r2SCAN gives YBi2Cu3O3Se3 (Pmmn) a mass density of 8.02 g cm⁻³, an energy above the lowest-energy combination of other phases of 55 meV atom⁻¹ and a cohesive energy per atom of 4.25 eV atom⁻¹.

In experiments on O7Sm2Ti2 (Fd-3m), the optical gap is 3.8 eV (pyrochlore, powder, 298 K, direct, UV-visible absorption Tauc plot). HSE06 predicts that O$_7$Sm$_2$Ti$_2$ (Fd$\bar{3}$m, No. 227) (remark: 4f levels left out) has a calculated smallest direct gap of 4.49 eV.

HSE06 gives Na12Nb4O15(O2) (P1) a net magnetization of 0.0 μB per atom.

HSE06 predicts that MgO$_6$SrTaY (Pc, No. 7) has a calculated energy gap of 6.0 eV.

r2SCAN+rVV10 predicts that As$_{31}$La$_{38}$Te$_{10}$ (C2/m, No. 12) has a volume per atom of 31 Å^3/atom.

r2SCAN gives β-Y2Si2O7 (C2/m) a net magnetization of 0.0 μB per atom.

HSEsol predicts that KLi$_2$NbS$_4$ (I$\bar{4}$2m, No. 121) has a volume per atom of 23 Å^3/atom.

r2SCAN+rVV10 gives Bi$_3$Br$_4$Mg$_2$ (P3, No. 143) a formation energy from the elements of -1.1 eV atom⁻¹.

r2SCAN+rVV10 gives HNaTeZn (P2$_1$/m, No. 11) a net magnetization of 0.0 μB per atom.

r2SCAN predicts that In$_{14}$MgO$_{24}$Tc (P1, No. 1) (remark: the magnetic order is undecided) has a maximum local magnetic moment of 1.76 μB, a μ_0M_s of 0.07 T and a magnetic energy difference ΔE = E$_{other}$ − E$_{FM}$ (lowest-energy other order) of 0.0 meV per magnetic atom.

r2SCAN+rVV10 predicts that Cd$_2$MgSe$_3$ (Imm2, No. 44) has a volume per atom of 28 Å^3/atom.

Experimentally, NiSi (Pnma) has a formation enthalpy of -20.6 kcal/mol, or -0.447 eV/atom (298 K). r2SCAN predicts that MnP-type NiSi has a formation energy from the elements of -0.5 eV atom⁻¹.

r2SCAN gives Be$_2$Si$_2$Sm (116) (I4/mmm, No. 139) a surface energy of 1.0 J m-2.

HSE06 predicts that Cr$_3$GaO$_6$ (Pna2$_1$, No. 33) has a calculated smallest direct gap of 3.93 eV, a mass density of 5.31 g cm⁻³ and an energy above the lowest-energy combination of other phases of 36 meV atom⁻¹.

r2SCAN predicts that BFeSi (C2/m, No. 12) has a net magnetization of 0.0 μB per atom.

r2SCAN gives Ba$_5$H$_{30}$K$_6$Li$_4$Mg$_5$ (R3m, No. 160) a modulus of elasticity in shear of 23 GPa and a modulus of elasticity of 55 GPa.

r2SCAN predicts that Hf$_4$N$_3$Zn$_2$ (P6$_3$/mmc, No. 194) has a mass density of 11.87 g cm⁻³, an energy above the lowest-energy combination of other phases of 116 meV atom⁻¹, a cohesive energy per atom of 6.01 eV atom⁻¹ and a D(E$_F$) of 0.22 per eV per atom.

the RPA on formation and cohesion (on r2SCAN's orbitals) predicts that CuGa$_4$Rh$_2$ (R3m, No. 160) has a formation energy from exact exchange plus RPA correlation (EXX+RPA) of -0.47 eV atom⁻¹ and an E$_{coh}$ (RPA) of 4.11 eV atom⁻¹.

HSE06 predicts that K2PbCdSe4 (I-42m) has a calculated smallest direct gap of 2.03 eV.

r2SCAN predicts that AuCu$_4$Sc (210) (F$\bar{4}$3m, No. 216) has a surface energy of 1.8 J m-2.

r2SCAN gives O$_{12}$Si$_5$Ti (C2, No. 5) a B$_0$ of 24 GPa.

r2SCAN predicts that N$_3$ReV (Cmcm, No. 63) has a mass density of 9.65 g cm⁻³, an energy above the lowest-energy combination of other phases of 128 meV atom⁻¹, a cohesive energy per atom of 5.76 eV atom⁻¹ and a D(E$_F$) of 0.42 per eV per atom.

r2SCAN+U predicts that Hf$_{11}$NiO$_{24}$ (P$\bar{1}$, No. 2) has a B$_0$ of 223 GPa.

r2SCAN predicts that BaBe$_{13}$ (Fm$\bar{3}$c, No. 226) has a B$_0$ of 89 GPa.

r2SCAN gives AlMo$_2$Re (331) (Fm$\bar{3}$m, No. 225) a work function φ of 4.5 eV.

r2SCAN+rVV10 predicts that CsAg2VSeS3 (Ama2) has a formation energy from the elements of -0.8 eV atom⁻¹.

HSE06+D3 predicts that Cu2CdGeTe3Se (Cm) has a calculated smallest direct gap of 0.88 eV, a calculated SOC-corrected band gap of 0.62 eV, a mass density of 6.17 g cm⁻³ and an energy above the lowest-energy combination of other phases of 8 meV atom⁻¹.

r2SCAN gives N$_{16}$Nb$_3$Zr$_{13}$ (P$\bar{6}$m2, No. 187) a modulus of elasticity in shear of 150 GPa and a modulus of elasticity of 377 GPa.

r2SCAN+rVV10 predicts that CsS$_3$W (301) (Immm, No. 71) has a surface energy of 0.2 J m-2.

r2SCAN, for its lowest face predicts that N$_4$ScZr$_3$ (Pm$\bar{3}$m, No. 221) has a γ$_s$ of 1.54 J m-2 and an electron work function of 1.99 eV.

HSE06 gives La2PdO4 (I41/acd) a calculated energy gap of 1.4 eV.

r2SCAN+U predicts that Ca$_6$Mo$_5$O$_{24}$V (P$\bar{1}$, No. 2) has a modulus of elasticity in shear of 40 GPa and a modulus of elasticity of 104 GPa.